DFT results

KLiSe$_2$ (space group P6$_3$/mmc) by DFT-PBEsol => hole mass (harmonic mean over directions) 0.809 m_e